Calculated properties

According to transition-state theory on optB88-vdW//r2SCAN+rVV10, tricarbonyl(trimethylenemethane)ruthenium adsorbed on a full inhibitor layer of trimethoxy(propyl)silane (bound by Si(nPr)(OMe)3 + H* → SiC5H13O2* + CH4O; 2.8 per nm²) on a-SiO2 with a surface OH coverage of 4.1 per nm² (1.45 nm² supercell, gas pressure 10 Pa) (remark: not checked against measurements; one patch of a glass that a learned potential made; the slab has a lower form; with estimated vibrations) has a log10(equilibrium coverage) of the molecularly adsorbed species at 250 °C, as a fraction of sites and with reactions neglected of -8.5.
According to transition-state theory on rev-vdW-DF2//r2SCAN+rVV10, FC6H4NH2 adsorbed on bare tungsten(110) (1.13 nm² supercell, gas pressure 10 Pa) (remark: this method missed its lab check on desorption) has a log10(equilibrium coverage) of the molecularly adsorbed species at 250 °C, as a fraction of sites and with reactions neglected of 0.0.